First-principles data

| formula | case | theory | remark | E_form, charge state 0 [eV] | E_form, charge state -2 [eV] |
|---|---|---|---|---|---|
| O interstitial in low-density amorphous InGaZnO₄ (4.75 g/cm³) | at a site where it rests at charge 0 as a peroxide ion, with O bonded to Ga at 1.86 Å, and O bonded to Zn at 1.97 Å, In at 2.14 Å, Fermi level at the conduction band minimum, against ½O2 | HSE06 | a learned potential made the glass; not checked against measurements, and a related check on crystals missed; one site in one model | 0.89 | -0.97 |